formula; symmetry; case; method; remark; result; expt.
(100) monoclinic NiCu5 surface; No. 12; 18.4 Å thick layer; PBEsol; -; DOS near EF (about ±0.2 eV) 0.477 states/eV per atom; -
(001) bcc Au surface; -; 8.3 Å thick layer; r2SCAN; doubtful: it includes the strain energy of another functional's geometry; surface formation energy 1.23 J m⁻²; Au (Fm-3m): mean surface energy 1.35 J/m² (solid-vapor interface)
GeAsSe; -; neutral point defect Ge_As in a sheet, 24 atoms per supercell, pure elements as reference; rSCAN; doubtful: it includes the strain energy of another functional's geometry; E_form 1.08 eV; -
TaNbC2; P-6m2; (11-20) surface, 7.8 Å film; PBE; -; "avg. NN distance rNN 2.149 Å; z_max − z_min of the slab's atomic positions 6.136 Å; shortest nearest-neighbor distance 2.052 Å"; -
rhombohedral CoCO3; No. 167; neutral point defect V_O, 40 atoms per supercell, pure elements as reference; r2SCAN; doubtful: it includes the strain energy of another functional's geometry; E_form 5.01 eV; -
cotunnite-type CaH2; Pnma; La substituting for Ca, 1 in 8; WC; doubtful; "total magnetic moment per cell 0.303 Bohr magnetons; largest on-site spin moment 0.049 Bohr magnetons"; -
rhombohedral FePO3; No. 160; neutral point defect V_P, cell size N_atoms = 40; PBEsol; -; "total magnetic moment per cell 3 Bohr magnetons; largest on-site spin moment 3.743 Bohr magnetons"; -
(11-20) P2-NaCoO2 surface; -; 5.9 Å thick layer; PBE; -; surface formation energy 1.42 J m⁻²; -
Ga2Al2SiO8; C2/m; (001) surface, 7.5 Å film; r2SCAN+D4; -; computed Eg 2.25 eV; -
InAl2PAs2; Cm; (010) surface, 6.1 Å film; PBEsol; -; surface formation energy 0.81 J m⁻²; -
tetragonal Ta2Ga3Ag3; No. 115; -; rSCAN; doubtful: it includes the strain energy of another functional's geometry; formation energy 0.29 eV/atom; -
monoclinic Al4As2PSb; No. 6; -; PBE; doubtful; electron effective mass 0.21 m_e; -